Task: estimate the r²SCAN ΔSCF on r²SCAN+rVV10 geometries result for a C atom (bonded to H and 2 C; one of 5 alike) of intact adsorbed PhSH on 0.25 ML O(hcp)/Ru(0001)-(2×2) (adsorbate coverage of 0.99 per nm²) (remark: its lab check passed, but had no case like this; at best metastable, as a reacted form is lower).
Answer: binding energy of the C 1s photoemission line (zero at the Fermi level, calibrated using one measured line) 284.38 eV

Task: estimate the transition-state theory on HSE06-D3(BJ)//r²SCAN+rVV10 with a CCSD(T) cluster correction result for the etch step (*O)3Si(CF3) + H2O(g) → (*O)3Si(OH) + CHF3(g) (H2O replacing CF3) on α-cristobalite SiO2(101) with 4.9 single silanols per nm² (1.63 nm² cell) (remark: r2SCAN+rVV10 missed its lab check on barriers; a higher saddle may lie on the way).
Answer: decadic logarithm of the barrier-crossing frequency per vacant site in s⁻¹ from the gas at 1 Torr and 25 °C -19.7, decadic logarithm of the barrier-crossing frequency per vacant site in s⁻¹ from the gas at 1 Torr and 250 °C -10.5, decadic logarithm of the barrier-crossing frequency per vacant site in s⁻¹ from the gas at 1 Torr and 600 °C -5.5, log10 of the forward rate constant (s⁻¹) at 25 °C, starting from the adsorbed reactant -17.7, log10 of the forward rate constant (s⁻¹) at 250 °C, starting from the adsorbed reactant -5.1 and log10 of the forward rate constant (s⁻¹) at 600 °C, starting from the adsorbed reactant 1.5

Q: What does DFT-r2SCAN give for an In atom (neighbours O at 2.10, 2.18, 2.32 and 2.35 Å; H at 2.04 Å; nearest metal Ga at 2.95 Å; 1.84 Å from the defect) at an O vacancy holding one H (charge 0; as H on metal; the missing O was bonded to 1 In, 1 Ga and 1 Zn; nearest metals Ga at 1.7 Å, In at 1.8 Å, Zn at 2.1 Å, Ga at 3.5 Å and Zn at 3.6 Å) in amorphous In-Ga-Zn oxide (In:Ga:Zn = 1:4:1) (remark: a learned potential made the glass; it may ionize in a larger cell; this form is never the stable one in HSE06)?
A: The s-channel spin population in the atom's projector augmented-wave sphere is 0.055 electrons, the n_p↑ − n_p↓ within the atomic PAW sphere is 0.040 electrons and the n_d↑ − n_d↓ in the atom's PAW sphere is 0.009 electrons.

Task: estimate the r²SCAN with HSE06 band edges result for magnesium substituting for hafnium (MgHf) in ordered Hf0.5Zr0.5O2 in P-1 (chemically ordered alloy) (remark: a further charge may be stable).
Answer: highest stable charge state 0.00 e and minimum stable charge q_min -2 e

Task: estimate the DFT-r2SCAN result for an In atom (bonded to 5 O at 2.01 to 2.32 Å) in underdense amorphous InGaZnO4 of density 5.53 g/cm³ (pristine, quenched model 4) (remark: such values missed their lab check, which had only other elements; a learned potential made the glass; the sign means little, as η is near 1).
Answer: ¹¹⁵In NQCC (C_Q) 268 MHz and electric field gradient asymmetry parameter 0.92

Q: What does optB88-vdW//rev-vdW-DF2 give for chlorine transfer from adsorbed SiHCl3 to the Si-terminated (10-11) surface of hexagonal MoSi2 to form adsorbed SiHCl2 (remark: not checked against measurements)?
A: The reaction energy E_rxn, non-interacting separate adsorbates is -0.67 eV.

Q: What does transition-state theory on HSE06-D3(BJ)//r²SCAN+rVV10 give for the reaction O-H* + O-Co(C5H5)* → (O)2Co* + CpH (later ligand exchange; following O-H* + CoCp2 → O-Co(C5H5)* + CpH; the grafted Co is bonded to one O and two OH of the surface) on hydroxylated α-Al2O3(0001) with 15.3 bridging OH/nm² (surface supercell of 1.37 nm²) (remark: r2SCAN+rVV10 missed its lab check on barriers; a spin crossing wasn't calculated; the products lie above the transition state; the reference surface isn't in its lowest form; the surface rearranged as it relaxed)?
A: The log k (base 10, s⁻¹) relative to the beginning of the reaction pathway, T = 100 °C is -6.7, the log k (base 10, s⁻¹) relative to the beginning of the reaction pathway, T = 200 °C is -2.7, the log k (base 10, s⁻¹) relative to the beginning of the reaction pathway, T = 300 °C is -0.1 and the log k (base 10, s⁻¹) relative to the beginning of the reaction pathway, T = 400 °C is 1.8.

Task: estimate the PBEsol on r²SCAN geometries result for amorphous TiN with one Ti atom replaced by B (sample mean, one value per site) (remark: not checked against measurements; a learned potential made the glass).
Answer: site-substitution energy against elemental bulk B and Ti 2.95 eV

Q: What does DFT-PBEsol give for the band of the free N-H stretch of hydrogen-bonded NH2 bonded to Al (one mode per cell) at the reacting site after the step N-H* + HfCl4 → N-HfCl3* + HCl on AlN(10-10) with NH2 and H coadsorbed one per site on all first-layer Al and N atoms respectively (simulation cell of 0.9 nm²) (remark: not checked against measurements; the product may have lower forms; rough, from few k-points)?
A: The in-plane IR intensity per cell (x + y) is 14 km/mol.

Q: What does DFT-r2SCAN give for Ru2Al3 in I4/mmm (Os2Al3 structure, under uniaxial tensile stress along [100])?
A: The bond length d of the most stretched Al–Al pair at a tensile strain of 0% is 3.076 angstrom, the bond length d of the most stretched Al–Al pair at a tensile strain of 1% is 3.106 angstrom, the bond length d of the most stretched Al–Al pair at a tensile strain of 2.5% is 3.153 angstrom, the bond length d of the most stretched Al–Al pair at a tensile strain of 5% is 3.229 angstrom, the bond length d of the most stretched Al–Al pair at a tensile strain of 7.5% is 3.306 angstrom and the bond length d of the most stretched Al–Al pair at a tensile strain of 10% is 3.383 angstrom.

Q: What does ωB97M(2) with measured sublimation enthalpies give for the overall reaction MoCl5(g) + (5/2) CH3CH(CH3)OH(g) = Mo(s) + (5/2) CH3C(CH3)O(g) + 5 HCl(g) (remark: the same calculation in ωB97M-V missed its lab check)?
A: The ΔH_r at 298 K is 0.87 eV.

Task: estimate the optB88-vdW//rev-vdW-DF2 result for dissociation of adsorbed Ni(CH2CHCH) into Ni* and CH2CHCH* on Ni(111) (remark: the same calculation in rev-vdW-DF2 missed its lab check).
Answer: barrier height from the adsorbed reactant to the transition state 0.30 eV

Task: estimate the r²SCAN+rVV10 result for O on Se's site beside O on Se's site across the layer in free-standing monolayer 2H-WSe2 (remark: a lower bound, as the guest's own compounds aren't counted; not checked against measurements).
Answer: neutral defect formation energy (W-rich, O from O2 gas) -5.37 eV and neutral defect formation energy (Se-rich, O from O2 gas) -3.75 eV

Q: What does optB88-vdW//rev-vdW-DF2 give for the elementary reaction *Al(Me-amd)(CH3)2 → *Al(Me-amd)(CH3) + *CH3 on Al3Sc(111) (Al/Sc termination) (Me-amd: N,N'-dimethylacetamidinate) (remark: this method puts whole depositions too far uphill)?
A: The reaction energy E_rxn, non-interacting separate adsorbates is -0.15 eV.

Task: estimate the ωB97M-V/SMD//B3LYP-D4 result for the aqueous Ge–Si cleavage intermediate of Ge(GeH3)(SiH3)(OH)-SiH3 (cluster model for SiGe) with HF2⁻ as the attacking species (3 further explicit waters, etchant at 1 mol/L, direct path with no adduct; at this point: with the bond broken and a new group on the center).
Answer: central Ge atomic charge (IAO) 0.92 e, net atomic charge of the leaving Si from IAO population analysis -0.26 e and Wiberg bond index of the newly formed Ge–F bond 0.56

Task: estimate the DD-RSH-CAM result for copper substituting for germanium (CuGe) in zinc blende Ge0.5Si0.5 (remark: this method missed its lab check on levels).
Answer: PL band width W(300 K) for hole capture by the -2 state 0.19 eV